DFT results

Ru(0001) (clean surface), reaction CoCp(CO)2 → CoCp(CO)2* (between the inhibitors; CoCp(CO)2 = dicarbonyl(cyclopentadienyl)cobalt) at a full inhibitor layer of bis(dimethylamino)dimethylsilane (bound by SiMe2(NMe2)2 → SiC6H17N2* + ½ H2; 1.9 per nm²), 10 Pa gas pressure, 1.57 nm² cell | transition-state theory on optB88-vdW//r²SCAN+rVV10 (remark: not checked against measurements; from a constrained structure, not a true saddle; the inhibitors move aside, over an unknown barrier; the top may be a constrained point on the way into the layer; with estimated vibrations) | log10 of the rate constant from the adsorbed state in s⁻¹ at 250 °C 8.6